First-principles data

Task: estimate the r2SCAN meta-GGA result for AlAu [P-6m2] (3 + 3 superlattice).
Answer: electrical resistivity at 300 K 10.5 uOhm cm
Measurements on AlAu (phase not stated) find a resistivity of 12.4 μΩ cm.

Q: What does r2SCAN meta-GGA give for tetragonal CaZrP [P4/nmm, tetragonal]?
A: The electrical resistivity at 300 K is 18.9 uOhm cm.

Q: What does DFT (PBEsol) give for tetragonal Mg2TaPt3 [P4/mmm, tetragonal]?
A: The electrical resistivity at 300 K is 9.2 uOhm cm.

Q: What does r2SCAN meta-GGA give for Zr4NiGe [I422]?
A: The electrical resistivity at 300 K is 99.5 uOhm cm.

Q: What does r2SCAN meta-GGA give for Ba2SrNa [P4mm] (on the lattice of Ba2SrCa)?
A: The electrical resistivity at 300 K is 63.8 uOhm cm.

Task: estimate the DFT (PBEsol) result for Nb2Mo [I4/mmm].
Answer: electrical resistivity at 300 K 8.3 uOhm cm

Q: What does r2SCAN meta-GGA give for tetragonal Hf2PdIn [P4/mmm, tetragonal] (on the lattice of Hf2CuIn) (remark: doubtful)?
A: The electrical resistivity at 300 K is 37.0 uOhm cm.

Q: What does r2SCAN meta-GGA give for hexagonal Nb4SiGeC2 [P-6m2, hexagonal]?
A: The electrical resistivity at 300 K is 21.5 uOhm cm.